DFT results

| compound | symmetry | theory | width of hyperbolic range [eV] | mean interband ε2 from 800 to 2500 nm |
|---|---|---|---|---|
| AuB₂Nb₄S | P6̄m2, no. 187 | DFT-r2SCAN | 0.00 | 34 |
| AlC₂GeTa₄ | P6̄m2, no. 187 | DFT-r2SCAN | 0.00 | 33 |
| InSc₆Zn₂ | Immm, no. 71 | DFT-r2SCAN | 0.00 | 40 |
| Al₄Ga₂Sc₃ | C2/m, no. 12 | DFT-r2SCAN | 0.00 | 28 |
| Au₄Ba₂Ge₃Sb | P4̄m2, no. 115 | DFT-r2SCAN | 0.00 | 30 |
| Y2SnSi2 | P4/mbm | DFT-r2SCAN | 0.00 | 41 |
| RhRuSc₂ | P4/mmm, no. 123 | DFT-r2SCAN | 0.00 | 24 |
| AuPdTi₂ | P4/mmm, no. 123 | DFT-r2SCAN | 0.00 | 32 |
| Ca₈Pd₂Sn | C2/m, no. 12 | DFT-r2SCAN | 0.00 | 32 |
| AuCa₄Pt | P4/mmm, no. 123 | DFT-r2SCAN | 0.00 | 25 |
| AlNi₂Y₂ | Immm, no. 71 | DFT-r2SCAN | 0.00 | 37 |
| AuNi₆Zn₅ | P2/m, no. 10 | DFT-r2SCAN | 0.00 | 31 |
| Sr2Au3ZnGe4 | P-4m2 | DFT-r2SCAN | 0.00 | 32 |
| LaMg₃Pd₂ | P6/mmm, no. 191 | DFT-r2SCAN | 0.00 | 46 |
| Ca₃Mg₂Zn₂ | C2/m, no. 12 | DFT-r2SCAN | 0.00 | 40 |
| HfNb₁₄Ti | Cmmm, no. 65 | DFT-r2SCAN | 0.00 | 42 |
| YPd4CuSn2 | R-3m | DFT-r2SCAN | 0.00 | 29 |
| SrNiIn2 | Cmcm | DFT-r2SCAN | 0.00 | 35 |
| GaGe₂La | P3̄m1, no. 164 | DFT-r2SCAN | 0.00 | 34 |
| La2ScPt4Zn3 | P-4m2 | DFT-r2SCAN | 0.00 | 43 |
| CaIn2SnBi2 | Pmc21 | r2SCAN+rVV10 | 0.00 | 58 |
| Co₆ScSi₆ | P6/mmm, no. 191 | DFT-r2SCAN | 0.31 | 29 |
| Ga₄Ir₃PdSr₂ | P4̄m2, no. 115 | DFT-r2SCAN | 0.00 | 41 |
| Ag₂Y₂Zn₃ | C2/m, no. 12 | DFT-r2SCAN | 0.00 | 51 |
| BaCu₃Si₂ | C2/m, no. 12 | DFT-r2SCAN | 0.00 | 26 |
| AuCu₃Sn₄Sr₂ | P4̄m2, no. 115 | DFT-r2SCAN | 0.00 | 27 |
| CuPd₂Zn₃ | P4/mmm, no. 123 | DFT-r2SCAN | 0.00 | 31 |
| BaCa2YPt | P4/mmm | DFT-r2SCAN | 0.00 | 27 |
| AlGa₂Sc₂ | P4/mbm, no. 127 | DFT-r2SCAN | 0.00 | 33 |
| GaPt₃Zn₂ | P3̄m1, no. 164 | DFT-r2SCAN | 0.00 | 10 |
| Au₃Ca₂Ge₄Pt | P4̄m2, no. 115 | DFT-r2SCAN | 0.00 | 34 |
| InMgSn | P2/m, no. 10 | DFT-r2SCAN | 0.00 | 62 |